DFT results

According to MACE-MPA-0 (machine-learned potential), trigonal GeO8Ti3 in No. 156 has a V/N of 23.9 Å^3/atom.

According to revPBE, monoclinic ordered Hf0.25Zr0.75O2 in No. 15 (remark: doubtful: it includes the strain energy of another functional's geometry) has a ΔE vs. P-4m2 order of 0.009 meV/atom.

According to MACE-MPA-0 (machine-learned potential), W2Co3Ag in R-3m has a lowest zone-center optical phonon frequency (negative if imaginary) of -77.98 cm-1.

According to GFN1-xTB (tight binding), trigonal GeSi5 in No. 156 has a V/N of 22.3 Å^3/atom.